Computed values

MnMg₄Se₅ (space group #8) | r2SCAN+rVV10 shifted to the HSE06 gap | static refractive index n(0) 2.13 | ε∞ 4.54 | optical constant n at 589 nm 2.22 | static electronic birefringence 0.016 | optical anisotropy Δn (589 nm) 0.024 | Abbe number 17
Mg2CrSbO6 (space group P21/m) | r2SCAN+U shifted to the HSE06 gap | static refractive index n(0) 1.94 | ε∞ 3.78 | optical constant n at 589 nm 1.98 | static electronic birefringence 0.042 | optical anisotropy Δn (589 nm) 0.051 | Abbe number 34
KPaAs₂O₈ (space group #164) | r2SCAN shifted to the HSE06 gap | static refractive index n(0) 1.71 | ε∞ 2.93 | optical constant n at 589 nm 1.74 | static electronic birefringence 0.067 | optical anisotropy Δn (589 nm) 0.070 | Abbe number 38
AuRbCsAs (space group #40) | r2SCAN+rVV10 shifted to the HSE06 gap | static refractive index n(0) 2.62 | ε∞ 6.87 | optical constant n at 589 nm 3.26 | static electronic birefringence 0.485 | optical anisotropy Δn (589 nm) 1.011 | direct-transition absorption onset at α = 1 × 10⁴ cm⁻¹ 1.84 eV
CsTl2CaCl5 (space group Immm) | r2SCAN shifted to the HSE06 gap + spin-orbit coupling | static refractive index n(0) 1.81 | ε∞ 3.29 | optical constant n at 589 nm 1.86 | static electronic birefringence 0.054 | optical anisotropy Δn (589 nm) 0.061 | Abbe number 25
IrSbBr₆ (space group #5) | r2SCAN+rVV10 shifted to the HSE06 gap | static refractive index n(0) 2.34 | ε∞ 5.50 | optical constant n at 589 nm 2.52 | static electronic birefringence 0.104 | optical anisotropy Δn (589 nm) 0.125 | direct-transition absorption onset at α = 1 × 10⁴ cm⁻¹ 2.50 eV
PuK₂Br₄Cl₂ (space group #12) | r2SCAN+rVV10 shifted to the HSE06 gap | static refractive index n(0) 1.83 | ε∞ 3.37 | optical constant n at 589 nm 1.92 | static electronic birefringence 0.078 | optical anisotropy Δn (589 nm) 0.126 | direct-transition absorption onset at α = 1 × 10⁴ cm⁻¹ 2.37 eV
ThRb₂I₄Cl₂ (space group #12) | r2SCAN+rVV10 shifted to the HSE06 gap | static refractive index n(0) 1.91 | ε∞ 3.66 | optical constant n at 589 nm 1.98 | static electronic birefringence 0.101 | optical anisotropy Δn (589 nm) 0.128 | Abbe number 20
PuBe₂Ba₂O₆ (space group #166) | r2SCAN shifted to the HSE06 gap | static refractive index n(0) 1.89 | ε∞ 3.57 | optical constant n at 589 nm 1.93 | static electronic birefringence 0.041 | optical anisotropy Δn (589 nm) 0.049 | Abbe number 29
Li8PdO6 (space group R-3) | r2SCAN shifted to the HSE06 gap | static refractive index n(0) 2.02 | ε∞ 4.07 | optical constant n at 589 nm 2.11 | static electronic birefringence 0.044 | optical anisotropy Δn (589 nm) 0.055 | Abbe number 15
C₇H₁₁ClN₂O₂S (space group #2) | r2SCAN+rVV10 shifted to the HSE06 gap | static refractive index n(0) 1.75 | ε∞ 3.07 | optical constant n at 589 nm 1.79 | static electronic birefringence 0.312 | optical anisotropy Δn (589 nm) 0.356 | Abbe number 24
Ag(C₄H₄N₂)(NO₂) (space group #15) | r2SCAN+rVV10 shifted to the HSE06 gap | static refractive index n(0) 1.86 | ε∞ 3.45 | optical constant n at 589 nm 1.92 | static electronic birefringence 0.403 | optical anisotropy Δn (589 nm) 0.437 | Abbe number 17
SnYNaCl₆ (space group #163) | r2SCAN+rVV10 shifted to the HSE06 gap | static refractive index n(0) 1.88 | ε∞ 3.55 | optical constant n at 589 nm 1.94 | static electronic birefringence 0.017 | optical anisotropy Δn (589 nm) 0.016 | Abbe number 20
AlHoTeO₆ (space group #163) | r2SCAN shifted to the HSE06 gap | static refractive index n(0) 1.83 | ε∞ 3.34 | optical constant n at 589 nm 1.85 | static electronic birefringence 0.035 | optical anisotropy Δn (589 nm) 0.037 | Abbe number 54
trirutile FeNiLiF₆ (space group #102) | r2SCAN+U shifted to the HSE06 gap | static refractive index n(0) 1.56 | ε∞ 2.42 | optical constant n at 589 nm 1.58 | static electronic birefringence 0.029 | optical anisotropy Δn (589 nm) 0.030 | Abbe number 39
CsPbH₃F₆ (space group #148) | r2SCAN shifted to the HSE06 gap + spin-orbit coupling | static refractive index n(0) 1.53 | ε∞ 2.33 | optical constant n at 589 nm 1.54 | static electronic birefringence 0.008 | optical anisotropy Δn (589 nm) 0.009 | Abbe number 44